We ran PBE on the point defect v$_{\mathrm{N}}^{0}$ (site 2 of 4) in GaIn$_{3}$N$_{4}$ in P3m1, No. 156 (32-atom simulation cell) and found that its mean outward shift of the defect site's first shell of neighbours is -0.058 Å and its largest shift of a host atom is 0.074 Å.

We ran PBEsol on the point defect v$_{\mathrm{Ga}}^{0}$ (site 3 of 3) in AlGa$_{3}$In$_{2}$P$_{6}$ in P3m1, No. 156 (36-atom simulation cell) and found that its mean outward shift of the defect site's first shell of neighbours is -0.136 Å and its largest shift of a host atom is 0.211 Å.

We ran PBE on the point defect v$_{\mathrm{Ti}}^{0}$ (site 1 of 3) in Ti$_{3}$NbO$_{8}$ in Pmm2, No. 25 (24-atom simulation cell) and found that its mean outward shift of the defect site's first shell of neighbours is 0.310 Å and its largest shift of a host atom is 1.201 Å.

When the point defect v$_{\mathrm{O}}^{0}$ (site 3 of 8) in SiO$_{2}$ in P1, No. 1 (24-atom simulation cell) is calculated with PBEsol, the mean outward shift of the defect site's first shell of neighbours is -0.237 Å and the largest shift of a host atom is 0.372 Å.

When the point defect v$_{\mathrm{Ca}}^{0}$ in CuCaP in P6$_{3}$/mmc, No. 194 (24-atom simulation cell) is calculated with r2SCAN, the mean outward shift of the defect site's first shell of neighbours is -0.021 Å and the largest shift of a host atom is 0.079 Å.

We ran PBEsol on the point defect P$_{\mathrm{Ga}}^{0}$ in zinc blende GaP in F$\bar{4}$3m, No. 216 (32-atom simulation cell) and found that its mean outward shift of the defect site's first shell of neighbours is 0.043 Å and its largest shift of a host atom is 0.043 Å.

We ran PBE on the point defect v$_{\mathrm{P}}^{0}$ (next to 4 In) in GaIn$_{4}$P$_{2}$Sb$_{3}$ in Cm, No. 8 (30-atom simulation cell) and found that its mean outward shift of the defect site's first shell of neighbours is -0.122 Å and its largest shift of a host atom is 0.608 Å.

We ran PBEsol on a neutral Hf vacancy (site 1 of 2) in Hf2Ti2NbN5 in Imm2 (50-atom cell) and found that its mean outward shift of the defect site's first shell of neighbours is 0.021 Å and its largest shift of a host atom is 0.125 Å.

We ran PBE on the point defect v$_{\mathrm{Cd}}^{0}$ in ZnCdTe$_{2}$ in P3m1, No. 156 (36-atom simulation cell) and found that its mean outward shift of the defect site's first shell of neighbours is -0.266 Å and its largest shift of a host atom is 0.304 Å.

We ran PBE on a neutral P vacancy in In2PN in P-4m2 (32-atom cell) and found that its mean outward shift of the defect site's first shell of neighbours is -0.225 Å and its largest shift of a host atom is 0.373 Å.

When the point defect v$_{\mathrm{C}}^{0}$ in Hf$_{5}$C$_{2}$N$_{3}$ in C2/m, No. 12 (30-atom simulation cell) is calculated with PBEsol, the mean outward shift of the defect site's first shell of neighbours is 0.091 Å and the largest shift of a host atom is 0.101 Å.

We ran PBEsol on the point defect v$_{\mathrm{Se}}^{0}$ in HfSiSe in Pmmn, No. 59 (-1% biaxial strain in the (100) plane, 24-atom supercell) (remark: doubtful: the result may have an error that comes from the set-up or the analysis) and found that its mean outward shift of the defect site's first shell of neighbours is -0.023 Å.